First-principles data

Compound & Symmetry & System & Method & Remark & log10 of the vacancy-to-host-atom ratio at which half of the phosphorus is trapped at 100 °C & log10 of the vacancy-to-host-atom ratio at which half of the phosphorus is trapped at 400 °C & log10 of the vacancy-to-host-atom ratio at which half of the phosphorus is trapped at 800 °C \\
\hline
Pt & Fm-3m & P trapped at a vacancy & RPBE on rescaled r²SCAN geometries & not checked against measurements; run without spin, though r2SCAN would give the crystal moments & -15.4 & -9.3 & -6.5 \\